Relaxed structures from a DFT study of cleavage through a sheet of Fe on Ir sites in the (111) plane of Ir (Fm-3m); 3.91 Fe per nm² or 1 per 4 primitive cells of the plane, neutral cell, cut between atomic planes 2.22 Å apart

They can include metastable forms, forms that only their symmetry keeps from distorting, and reference structures, such as a clean host or a free molecule. Many lattices were held, and may come from another functional. Learned potentials proposed many of the starting structures, and made any amorphous part.

A slab (1 Fe and 27 Ir atoms, net moment 4.2 μB), relaxed in r2SCAN with the first 4 atoms held:
28
Lattice="5.4355 0 0 2.7177 4.7073 0 0 0 25.8" pbc="T T F"
Ir 1.359 0.784 12.907
Ir 4.077 0.784 12.907
Ir 2.718 3.138 12.907
Ir 5.436 3.138 12.907
Ir 1.359 0.784 6.3
Ir 4.077 0.785 6.302
Ir 2.719 3.137 6.302
Ir 5.435 3.137 6.302
Ir 2.719 1.569 8.463
Ir 5.435 1.569 8.463
Ir 4.077 3.921 8.463
Ir 6.795 3.922 8.465
Ir 1.359 2.353 10.674
Ir 4.077 2.353 10.682
Ir 2.718 4.707 10.674
Ir 5.436 4.707 10.674
Ir 2.718 1.568 15.14
Ir 5.436 1.568 15.14
Ir 4.077 3.923 15.14
Ir 6.795 3.922 15.099
Ir 0.009 0.004 17.354
Ir 2.71 0.004 17.354
Ir 1.359 2.343 17.354
Ir 4.077 2.353 17.37
Ir 4.077 0.794 19.503
Ir 2.727 3.133 19.503
Ir 5.428 3.133 19.503
Fe 1.359 0.784 19.561

A periodic cell of the crystal with a sheet of the guest (FeIr27, net moment 4.2 μB), relaxed in r2SCAN:
{"group": "R-3m", "cell": {"a": 5.435, "c": 46.58}, "sites": [["Fe", "3a", 0, 0, 0], ["Ir", "6c", 0, 0, 0.1428], ["Ir", "6c", 0, 0, 0.2862], ["Ir", "6c", 0, 0, 0.4288], ["Ir", "9e", 0, 0.5, 0], ["Ir", "18h", 0, 0.5, 0.7139], ["Ir", "18h", 0.0001, 0.5, 0.1428], ["Ir", "18h", 0.0002, 0.5001, 0.5716]]}
